Relaxed structures from a DFT study of these cases:
- an As vacancy with added NH near the interface of Al2O3 on cation-terminated In0.5Ga0.5As(001)
- an As vacancy near the interface of Al2O3 on cation-terminated In0.5Ga0.5As(001)

They can include metastable forms and reference structures, such as a clean host or a free molecule. Learned potentials proposed many of the starting structures, and made any amorphous part.

A periodic cell (Al58As47Ga28H3In28NO98, charge +1), relaxed in r2SCAN:
263
Lattice="11.849 0 0 0 11.7451 0 0.4268 0.5867 31.418" pbc="T T T"
In 6.537 5.638 0.012
In 0.477 0.115 0.052
Ga 9.108 3.144 0.099
O 7.903 10.606 0.13
Ga 2.672 3.324 0.237
In 11.454 6.606 0.269
In 6.158 0.069 0.46
Ga 2.925 9.174 0.849
Ga 9 9.285 0.849
As 4.404 4.752 1.52
As 7.673 1.821 1.665
As 10.281 4.718 1.664
As 7.557 7.478 1.745
As 1.704 1.674 1.823
As 1.571 7.474 1.833
As 10.574 10.791 1.887
As 4.445 10.633 2.001
In 0.083 3.231 3.124
In 5.954 3.286 3.077
Ga 9.054 0.382 3.229
Ga 3.139 6.1 3.193
Ga 8.914 6.089 3.241
In 6.03 8.978 3.285
In 0.114 9.129 3.315
Ga 3.04 0.362 3.391
As 1.728 4.653 4.642
As 7.671 10.555 4.633
As 4.498 1.812 4.719
As 10.346 1.854 4.725
As 7.556 4.644 4.697
As 4.371 7.607 4.744
As 10.329 7.59 4.679
As 1.72 10.561 4.795
In 6.08 0.27 6.136
In 0.133 6.149 6.117
Ga 9 9.095 6.138
In 11.928 0.323 6.167
Ga 3.087 3.239 6.158
Ga 8.96 3.249 6.188
In 6.021 6.155 6.175
Ga 3.065 9.102 6.231
As 1.713 1.781 7.625
As 10.363 4.711 7.624
As 7.631 7.644 7.629
As 4.459 10.584 7.642
As 10.348 10.565 7.633
As 7.636 1.749 7.66
As 4.443 4.682 7.659
As 1.686 7.622 7.657
Ga 3.084 0.32 9.075
Ga 9.007 0.288 9.115
In 6.055 3.228 9.137
In 11.942 3.222 9.095
Ga 3.071 6.151 9.08
Ga 9.018 6.188 9.084
In 6.038 9.108 9.105
In 11.929 9.098 9.115
As 1.675 10.632 10.537
As 4.442 1.758 10.595
As 10.379 1.754 10.606
As 1.692 4.711 10.555
As 7.703 4.705 10.592
As 4.442 7.595 10.552
As 10.366 7.606 10.615
As 7.636 10.567 10.579
Ga 3.046 9.121 11.891
Ga 3.026 3.232 11.988
In 6.096 6.178 12.033
Ga 8.97 9.08 12.035
In 6.096 0.332 12.056
In 11.964 0.309 12.117
Ga 9.09 3.266 12.097
In 11.97 6.12 12.088
As 4.433 10.501 13.357
As 7.668 1.857 13.525
As 4.447 4.65 13.483
As 1.631 7.78 13.475
As 10.318 10.537 13.496
As 1.71 1.849 13.573
As 7.665 7.601 13.571
As 10.507 4.651 13.701
Ga 3.402 6.549 14.521
Ga 3.095 11.958 14.772
Ga 9.03 0.341 14.925
In 6.04 9.17 14.913
In 6.011 3.215 15.069
Ga 9.1 6.169 15.076
In 11.696 8.999 15.104
In 0.231 3.183 15.35
H 2.559 4.466 15.934
As 1.604 10.609 16.21
As 4.559 1.406 16.319
As 7.495 10.796 16.333
As 4.505 7.529 16.436
As 7.757 4.529 16.506
As 10.455 1.518 16.622
N 1.95 4.113 16.68
As 10.42 7.412 16.748
Ga 2.869 9.01 17.496
Ga 8.795 9.105 17.48
Ga 3.053 2.699 17.615
In 6.547 6.402 17.768
Ga 8.935 2.8 18.056
In 1.738 5.654 18.119
O 1.536 7.713 18.128
In 0.521 12.025 18.134
In 6.121 0.368 18.323
O 7.374 8.175 18.368
O 1.623 2.016 18.624
O 7.873 1.492 18.945
O 4.271 3.335 18.903
O 3.027 9.975 18.994
H 9.632 3.731 19.076
O 8.744 10.17 19.119
O 3.384 5.978 19.47
O 4.347 0.713 19.59
O 0.829 4.599 19.694
Al 0.916 8.306 19.659
Al 7.251 9.302 19.75
O 5.814 10.314 19.698
Al 4.645 4.787 19.768
O 6.072 5.839 19.757
O 11.309 9.236 19.78
O 11.683 11.675 20.046
Al 1.182 2.892 20.086
Al 10.155 10.652 20.142
Al 4.082 10.773 20.112
Al 4.389 2.216 20.598
O 11.873 7.045 20.613
Al 8.024 1.469 20.765
O 11.482 2.5 20.8
O 2.265 8.288 20.84
O 6.287 2.208 20.894
Al 3.139 6.814 21.003
O 9.59 0.515 21.121
O 2.626 2.9 21.097
Al 0.484 5.494 21.185
O 7.215 8.207 21.184
Al 6.241 6.705 21.339
O 4.768 4.021 21.356
Al 10.912 8.392 21.426
O 8.576 3.1 21.508
O 9.542 9.625 21.489
Al 11.434 0.843 21.667
O 3.223 10.6 21.759
Al 10.307 3.279 21.927
Al 6.751 3.672 21.921
O 2.158 5.625 21.918
O 4.592 6.918 21.938
O 7.358 11.923 21.93
O 4.321 1.169 22.182
O 10.965 4.921 22.156
O 6.953 5.432 22.344
O 1.271 0.916 22.389
Al 3.089 4.064 22.433
Al 2.156 9.248 22.362
O 9.844 7.403 22.476
Al 8.442 8.584 22.535
O 0.335 9.104 22.485
Al 5.996 1.065 22.636
Al 8.99 11.476 22.817
Al 2.884 12.056 22.829
O 10.867 11.46 23.067
O 11.036 2.318 23.227
O 6.525 2.686 23.366
Al 10.29 6.019 23.454
O 2.867 8.076 23.547
O 1.619 3.752 23.591
O 4.177 4.746 23.684
O 8.528 9.976 23.716
Al 1.084 2.053 23.794
Al 3.807 6.55 23.821
O 7.587 7.69 23.849
Al 11.844 10.253 23.823
O 8.847 1.178 23.941
Al 7.285 5.985 24.039
O 1.837 10.345 24.015
O 8.968 5.168 24.214
O 2.818 1.28 24.355
O 11.759 6.353 24.403
O 6.186 12.196 24.39
Al 7.345 1.772 24.615
Al 1.189 5.105 24.721
O 5.291 6.808 24.719
Al 10.332 1.667 24.885
Al 2.42 8.964 25.029
Al 8.174 8.933 25.129
O 12.112 1.446 25.224
Al 5.063 4.621 25.23
O 6.82 4.776 25.237
O 2.637 5.949 25.226
O 11.039 9.554 25.22
O 6.364 9.538 25.408
O 9.48 7.562 25.552
Al 8.563 4.135 25.701
Al 11.411 7.769 25.686
O 10.262 3.355 25.762
Al 3.71 1.445 25.886
Al 5.411 8.147 25.893
Al 6.091 11.215 25.869
O 4.651 3.006 25.958
O 7.849 2.521 26.075
O 1.262 8.311 26.159
O 3.737 8.747 26.159
O 9.762 0.492 26.26
O 1.056 4.3 26.298
O 4.584 11.79 26.55
O 8.608 9.696 26.712
Al 10.3 10.502 26.696
Al 0.753 1.045 26.838
O 4.549 5.346 26.882
Al 2.638 5.101 27.014
O 11.161 6.566 27.035
O 12.107 11.17 27.05
O 2.409 1.484 27.123
Al 11.435 3.663 27.082
Al 9.394 6.647 27.056
O 6.602 7.456 27.067
O 8.75 5.031 27.247
O 6.961 12.05 27.209
Al 8.48 1.266 27.366
Al 2.612 8.104 27.555
Al 4.877 3.653 27.73
O 11.563 2.068 27.861
O 1.936 6.46 27.956
Al 7.647 8.826 28.047
Al 5.621 6.32 28.109
O 3.123 3.807 28.2
O 10.836 9.444 28.206
Al 12.128 6.209 28.438
O 4.188 7.567 28.355
O 6.073 9.698 28.438
Al 5.431 12.101 28.364
O 4.93 2.087 28.472
O 8.837 2.655 28.539
O 6.292 4.603 28.455
O 8.881 7.452 28.473
Al 12.221 10.416 28.613
Al 8.037 4.209 28.716
O 11.771 4.496 28.675
O 1.973 9.524 28.661
Al 3.096 1.948 28.758
O 9.252 12.036 28.81
Al 10.56 1.421 29.221
O 3.725 11.898 29.151
Al 5.195 8.554 29.415
Al 10.011 8.469 29.464
O 8.45 9.489 29.533
O 6.181 7.098 29.733
O 11.452 7.18 29.675
O 11.762 11.777 29.709
Al 3.029 10.464 29.751
Al 8.093 11.151 29.79
O 6.535 12.018 29.836
O 1.736 2.137 29.917
Al 0.65 3.542 30.018
O 8.338 4.746 30.43
O 10.904 2.684 30.566
O 4.178 9.363 30.571
H 4.143 3.281 30.681
O 1.499 4.662 31.063
O 10.482 8.814 31.181
O 2.141 10.769 31.238

A periodic cell (Al58As47Ga28H3In28NO98, net moment 1 μB), relaxed in r2SCAN:
263
Lattice="11.849 0 0 0 11.7451 0 0.4268 0.5867 31.418" pbc="T T T"
In 6.537 5.642 0.016
In 0.474 0.121 0.056
Ga 9.109 3.149 0.1
O 7.9 10.607 0.128
Ga 2.675 3.328 0.242
In 11.452 6.613 0.269
In 6.158 0.075 0.46
Ga 8.998 9.288 0.85
Ga 2.924 9.184 0.851
As 4.404 4.757 1.52
As 7.673 1.827 1.663
As 10.281 4.724 1.664
As 7.556 7.483 1.746
As 1.702 1.681 1.825
As 1.57 7.483 1.831
As 10.572 10.794 1.886
As 4.444 10.641 2.002
In 0.082 3.238 3.133
In 5.954 3.292 3.085
Ga 9.053 0.387 3.232
Ga 3.136 6.108 3.195
Ga 8.913 6.095 3.247
In 6.029 8.985 3.292
In 0.113 9.135 3.322
Ga 3.038 0.368 3.396
As 1.727 4.664 4.643
As 7.67 10.563 4.634
As 4.497 1.818 4.721
As 10.343 1.858 4.726
As 7.556 4.651 4.701
As 4.369 7.612 4.745
As 10.328 7.594 4.681
As 1.718 10.568 4.798
In 6.078 0.275 6.147
In 0.132 6.155 6.129
Ga 8.997 9.1 6.145
In 11.927 0.331 6.18
Ga 3.087 3.249 6.164
Ga 8.96 3.254 6.197
In 6.017 6.16 6.186
Ga 3.062 9.107 6.241
As 1.71 1.798 7.625
As 10.363 4.714 7.629
As 7.627 7.652 7.63
As 4.456 10.589 7.646
As 10.345 10.569 7.634
As 7.633 1.758 7.663
As 4.441 4.687 7.666
As 1.685 7.626 7.663
Ga 3.081 0.337 9.08
Ga 9.004 0.293 9.122
In 11.948 3.237 9.117
Ga 3.066 6.152 9.1
Ga 9.011 6.19 9.093
In 6.029 9.107 9.12
In 11.93 9.105 9.128
In 6.06 3.24 9.157
As 1.679 10.645 10.529
As 4.439 1.771 10.599
As 10.376 1.759 10.605
As 1.694 4.716 10.581
As 7.695 4.724 10.606
As 4.438 7.594 10.561
As 10.364 7.605 10.613
As 7.631 10.572 10.579
Ga 3.03 9.114 11.9
Ga 3.058 3.254 12.032
Ga 8.968 9.079 12.037
In 6.09 0.339 12.063
In 11.965 0.312 12.114
Ga 9.085 3.274 12.101
In 11.975 6.147 12.117
In 6.061 6.169 12.076
As 4.431 10.501 13.347
As 7.66 1.866 13.529
As 4.41 4.706 13.521
As 1.646 7.796 13.47
As 10.309 10.549 13.49
As 1.71 1.841 13.568
As 7.667 7.602 13.569
As 10.507 4.645 13.702
Ga 3.082 6.358 14.814
Ga 3.088 11.945 14.772
Ga 9.03 0.35 14.929
In 6.037 9.172 14.906
In 5.973 3.232 15.042
Ga 9.092 6.156 15.083
In 11.702 8.983 15.056
In 0.227 3.161 15.353
H 2.484 4.376 15.967
As 1.599 10.586 16.201
As 4.575 1.381 16.308
As 7.515 10.783 16.323
As 4.525 7.592 16.403
As 7.721 4.529 16.508
As 10.45 1.51 16.628
N 1.916 3.976 16.724
As 10.44 7.41 16.727
Ga 2.888 9.01 17.506
Ga 8.81 9.09 17.472
Ga 3.061 2.627 17.635
In 6.492 6.428 17.737
Ga 8.921 2.808 18.038
In 1.74 5.645 18.033
O 1.554 7.713 18.132
In 0.526 11.994 18.128
In 6.136 0.345 18.298
O 7.407 8.151 18.372
O 1.654 1.94 18.675
O 7.87 1.492 18.943
O 4.282 3.302 18.914
O 2.981 9.996 19.007
H 9.622 3.727 19.071
O 8.743 10.164 19.122
O 3.382 5.956 19.447
O 4.373 0.697 19.593
O 0.849 4.591 19.671
Al 4.647 4.774 19.749
O 6.07 5.833 19.747
Al 0.928 8.305 19.652
Al 7.252 9.286 19.736
O 5.801 10.278 19.686
O 11.309 9.224 19.779
O 11.681 11.657 20.047
Al 1.193 2.886 20.079
Al 10.155 10.64 20.136
Al 4.08 10.763 20.104
Al 4.396 2.209 20.586
O 11.883 7.043 20.615
Al 8.029 1.466 20.756
O 11.493 2.491 20.799
O 2.275 8.279 20.841
O 6.293 2.2 20.903
Al 3.145 6.799 20.973
O 9.594 0.514 21.122
O 2.633 2.897 21.103
Al 0.499 5.483 21.154
O 7.22 8.201 21.184
O 4.779 4.022 21.349
Al 6.24 6.698 21.322
Al 10.92 8.386 21.421
O 8.581 3.097 21.505
O 9.552 9.625 21.496
Al 11.441 0.829 21.649
O 3.229 10.597 21.764
Al 10.316 3.273 21.915
Al 6.752 3.673 21.912
O 2.167 5.62 21.91
O 4.59 6.916 21.93
O 7.364 11.919 21.929
O 10.981 4.915 22.138
O 4.325 1.173 22.182
O 6.962 5.433 22.334
O 1.272 0.911 22.389
Al 3.1 4.063 22.424
Al 2.164 9.242 22.357
O 9.848 7.399 22.474
Al 8.445 8.581 22.53
O 0.342 9.102 22.484
Al 6.004 1.073 22.622
Al 8.995 11.474 22.81
Al 2.89 12.059 22.823
O 10.872 11.464 23.07
O 11.039 2.33 23.233
O 6.533 2.694 23.364
Al 10.309 6.008 23.433
O 1.628 3.751 23.59
O 2.871 8.079 23.551
O 4.184 4.75 23.676
O 8.529 9.974 23.714
Al 1.083 2.055 23.785
Al 3.81 6.552 23.796
O 7.589 7.688 23.85
Al 11.849 10.253 23.819
O 8.852 1.175 23.94
Al 7.315 5.977 24.021
O 1.837 10.344 24.021
O 8.986 5.163 24.205
O 6.19 0.457 24.385
O 2.822 1.282 24.352
O 11.763 6.35 24.401
Al 7.351 1.776 24.606
Al 1.195 5.102 24.714
O 5.277 6.805 24.724
Al 10.338 1.668 24.877
Al 2.421 8.965 25.029
Al 8.174 8.933 25.126
O 12.117 1.45 25.222
Al 5.068 4.655 25.226
O 6.831 4.791 25.232
O 2.642 5.945 25.223
O 11.042 9.554 25.217
O 6.362 9.541 25.406
O 9.48 7.566 25.554
Al 8.569 4.137 25.698
Al 11.412 7.767 25.68
O 10.263 3.354 25.766
Al 3.716 1.46 25.877
Al 5.408 8.148 25.888
Al 6.094 11.222 25.861
O 4.652 3.027 25.951
O 7.85 2.524 26.07
O 1.263 8.309 26.159
O 3.736 8.754 26.164
O 9.767 0.494 26.26
O 1.057 4.304 26.296
O 4.59 11.804 26.545
O 8.608 9.7 26.708
Al 10.303 10.504 26.689
Al 0.759 1.049 26.833
O 4.552 5.36 26.888
Al 2.64 5.107 27.007
O 11.162 6.568 27.034
O 12.113 11.173 27.048
O 2.414 1.492 27.117
Al 11.439 3.665 27.08
Al 9.396 6.651 27.056
O 6.598 7.465 27.068
O 8.752 5.036 27.244
O 6.966 12.053 27.205
Al 8.483 1.27 27.36
Al 2.614 8.108 27.556
Al 4.88 3.662 27.722
O 11.568 2.07 27.859
O 1.937 6.463 27.956
Al 7.647 8.832 28.043
Al 5.621 6.329 28.113
O 3.126 3.814 28.196
O 10.838 9.449 28.204
Al 12.13 6.212 28.436
O 4.186 7.574 28.363
O 6.075 9.706 28.44
Al 5.434 12.109 28.358
O 4.933 2.096 28.464
O 8.839 2.661 28.533
O 6.295 4.61 28.454
O 8.881 7.457 28.472
Al 12.223 10.422 28.611
Al 8.04 4.214 28.714
O 11.773 4.499 28.674
O 1.974 9.53 28.662
Al 3.099 1.957 28.752
O 9.253 12.043 28.81
O 3.728 11.905 29.145
Al 10.564 1.424 29.22
Al 5.197 8.562 29.418
Al 10.011 8.475 29.461
O 8.452 9.496 29.527
O 6.183 7.105 29.735
O 11.454 7.185 29.672
Al 3.032 10.473 29.75
O 11.764 11.781 29.708
Al 8.092 11.158 29.787
O 6.536 12.028 29.832
O 1.738 2.14 29.911
Al 0.654 3.545 30.016
O 8.341 4.751 30.427
O 10.907 2.688 30.563
O 4.18 9.373 30.572
H 4.141 3.28 30.681
O 1.504 4.666 31.058
O 10.481 8.82 31.177
O 2.143 10.78 31.235

A periodic cell (Al58As47Ga28H3In28NO98, net moment 1 μB), relaxed in r2SCAN:
263
Lattice="11.849 0 0 0 11.7451 0 0.4268 0.5867 31.418" pbc="T T T"
In 0.465 0.123 0.045
In 6.521 5.624 0.015
Ga 9.097 3.137 0.098
O 7.883 10.597 0.122
Ga 2.655 3.317 0.245
In 11.443 6.588 0.268
In 6.14 0.057 0.457
Ga 2.905 9.169 0.845
Ga 8.977 9.271 0.84
As 4.386 4.734 1.532
As 7.656 1.806 1.666
As 10.261 4.706 1.669
As 7.536 7.464 1.749
As 1.68 1.665 1.83
As 1.554 7.463 1.834
As 10.553 10.774 1.884
As 4.427 10.619 2.006
In 0.048 3.209 3.139
In 5.928 3.257 3.092
Ga 9.026 0.352 3.236
Ga 3.108 6.075 3.208
Ga 8.886 6.068 3.251
In 6 8.953 3.296
In 0.082 9.107 3.323
Ga 3.009 0.335 3.398
As 7.64 10.525 4.647
As 4.465 1.78 4.733
As 10.314 1.821 4.738
As 1.691 4.622 4.66
As 7.529 4.617 4.709
As 10.302 7.559 4.691
As 4.343 7.578 4.757
As 1.692 10.531 4.806
In 0.096 6.117 6.148
In 6.034 0.224 6.161
In 11.896 0.288 6.188
Ga 3.039 3.188 6.182
Ga 8.923 3.21 6.208
In 5.984 6.115 6.197
Ga 8.962 9.052 6.156
Ga 3.028 9.061 6.254
As 10.328 4.663 7.646
As 10.317 10.518 7.641
As 1.684 1.713 7.67
As 7.589 1.709 7.675
As 4.381 4.65 7.665
As 1.65 7.587 7.686
As 7.592 7.602 7.652
As 4.419 10.531 7.675
Ga 8.963 0.229 9.119
In 5.972 3.177 9.137
In 11.92 3.185 9.125
Ga 3.022 6.105 9.128
Ga 8.972 6.131 9.112
Ga 3.033 0.224 9.154
In 5.986 9.043 9.151
In 11.898 9.071 9.154
As 4.377 1.712 10.623
As 10.347 1.683 10.591
As 1.653 4.666 10.607
As 7.585 4.675 10.58
As 4.389 7.541 10.61
As 10.346 7.549 10.625
As 7.601 10.51 10.595
As 1.654 10.508 10.659
Ga 8.969 3.183 11.993
Ga 8.951 9.015 12.041
In 6.029 0.263 12.059
Ga 2.994 3.19 12.068
In 6.004 6.115 12.118
Ga 2.981 8.933 12.093
In 11.934 0.276 12.156
In 11.966 6.123 12.154
As 4.352 10.494 13.397
As 7.659 1.752 13.496
As 4.417 4.575 13.549
As 10.306 4.623 13.53
As 10.317 10.445 13.509
As 1.616 1.864 13.647
As 7.614 7.584 13.582
As 1.728 7.457 13.745
Ga 3.034 11.969 14.837
In 5.977 9.15 14.909
Ga 9.005 11.985 14.913
In 6.024 3.127 15.015
Ga 8.973 6.047 15.038
In 11.813 8.942 15.054
In 11.726 3.211 15.232
Ga 3.221 5.894 15.234
As 4.498 1.469 16.34
As 1.627 10.569 16.27
As 7.455 10.751 16.33
As 4.563 7.568 16.433
As 7.664 4.512 16.534
As 10.379 1.435 16.607
As 10.382 7.367 16.619
N 2.633 4.888 16.876
Ga 3.147 3.057 17.541
Ga 8.806 9.111 17.521
H 3.129 5.443 17.597
In 0.672 5.682 17.627
Ga 2.867 8.895 17.554
In 6.491 6.449 17.816
Ga 8.9 2.791 18.007
In 0.605 0.408 18.085
O 1.465 7.689 18.113
In 6.084 0.401 18.309
O 1.626 2.27 18.421
O 7.452 8.162 18.44
O 7.851 1.502 18.93
O 4.407 3.344 18.915
H 9.674 3.697 19
O 3.058 9.933 19.006
O 8.779 10.209 19.115
O 3.546 6.042 19.448
O 4.332 0.71 19.597
O 0.77 4.723 19.583
Al 0.923 8.31 19.647
O 5.84 10.338 19.699
Al 4.708 4.824 19.781
O 6.203 5.801 19.814
Al 7.284 9.339 19.776
O 11.342 9.302 19.8
Al 1.194 3.037 19.958
O 11.727 11.761 19.985
Al 10.201 10.713 20.119
Al 4.095 10.765 20.107
Al 4.394 2.245 20.557
O 11.821 7.1 20.606
Al 8.045 1.499 20.745
O 11.539 2.567 20.754
O 2.258 8.282 20.845
O 6.304 2.213 20.899
Al 3.183 6.823 20.925
O 2.624 2.968 21.005
O 9.633 0.565 21.089
Al 0.497 5.553 21.118
O 7.223 8.252 21.215
O 4.796 4.029 21.37
Al 6.261 6.733 21.359
Al 10.919 8.453 21.43
O 8.599 3.136 21.474
O 9.547 9.697 21.492
Al 11.485 0.906 21.623
O 3.245 10.609 21.764
Al 10.34 3.322 21.876
Al 6.754 3.709 21.902
O 2.167 5.649 21.859
O 7.395 11.947 21.914
O 4.603 6.957 21.955
O 10.988 4.965 22.123
O 4.326 1.215 22.169
O 1.307 0.952 22.368
Al 3.102 4.101 22.383
O 6.969 5.461 22.37
Al 2.172 9.253 22.35
O 9.854 7.459 22.488
Al 8.452 8.626 22.547
O 0.351 9.134 22.495
Al 6.017 1.108 22.59
Al 9.03 11.492 22.781
Al 2.909 12.078 22.817
O 10.906 11.501 23.037
O 11.062 2.354 23.185
O 6.557 2.718 23.35
Al 10.316 6.049 23.424
O 1.645 3.781 23.567
O 2.877 8.108 23.557
O 4.178 4.782 23.664
O 8.55 10.013 23.726
Al 1.11 2.086 23.767
Al 3.834 6.588 23.774
Al 11.869 10.295 23.817
O 8.877 1.196 23.915
O 7.598 7.725 23.865
Al 7.319 6.014 24.045
O 1.854 10.381 24.022
O 8.999 5.209 24.217
O 2.834 1.306 24.345
O 6.202 0.479 24.364
O 11.775 6.382 24.392
Al 7.373 1.79 24.581
Al 1.212 5.132 24.697
O 5.293 6.826 24.726
Al 10.354 1.692 24.849
Al 2.432 8.998 25.028
Al 8.188 8.968 25.133
O 12.129 1.475 25.198
Al 5.069 4.679 25.21
O 6.837 4.809 25.239
O 2.654 5.973 25.222
O 11.056 9.588 25.211
O 6.373 9.569 25.414
O 9.495 7.602 25.56
O 10.275 3.372 25.742
Al 8.577 4.155 25.686
Al 11.425 7.796 25.673
Al 6.099 11.253 25.844
Al 3.722 1.485 25.869
O 4.654 3.052 25.942
Al 5.42 8.173 25.888
O 7.863 2.536 26.051
O 9.78 0.515 26.244
O 1.274 8.339 26.158
O 3.749 8.781 26.163
O 1.064 4.325 26.278
O 4.597 11.829 26.537
O 8.62 9.726 26.717
Al 10.314 10.527 26.684
Al 0.764 1.072 26.815
O 4.56 5.379 26.883
Al 2.648 5.13 26.992
O 11.176 6.586 27.025
Al 9.411 6.666 27.048
O 12.119 11.198 27.043
O 2.418 1.513 27.109
Al 11.447 3.686 27.061
O 6.609 7.484 27.07
O 8.771 5.047 27.238
O 6.969 12.073 27.198
Al 8.491 1.284 27.34
Al 2.624 8.128 27.548
Al 4.883 3.684 27.71
O 11.573 2.091 27.845
O 1.949 6.483 27.95
Al 7.662 8.844 28.044
Al 5.628 6.343 28.105
O 3.128 3.836 28.188
O 10.854 9.461 28.201
Al 5.438 12.136 28.348
O 6.305 4.623 28.444
Al 12.142 6.226 28.425
O 4.197 7.593 28.357
O 4.934 2.118 28.457
O 8.852 2.671 28.52
O 8.894 7.466 28.468
O 6.097 9.714 28.461
Al 12.235 10.44 28.602
Al 3.1 1.98 28.744
Al 8.048 4.223 28.702
O 11.78 4.514 28.662
O 1.986 9.551 28.655
O 9.252 12.053 28.797
O 3.735 11.923 29.143
Al 10.558 1.444 29.199
Al 5.206 8.569 29.422
Al 10.025 8.483 29.456
O 8.473 9.507 29.526
O 6.179 7.104 29.741
O 11.468 7.193 29.669
Al 3.042 10.489 29.747
O 11.76 11.797 29.7
Al 8.09 11.166 29.775
O 6.538 12.049 29.825
O 1.738 2.154 29.906
Al 0.648 3.554 30.005
O 8.334 4.743 30.426
O 10.9 2.696 30.554
O 4.181 9.38 30.573
H 4.126 3.271 30.689
O 1.488 4.667 31.067
O 10.47 8.798 31.187
O 2.139 10.783 31.229
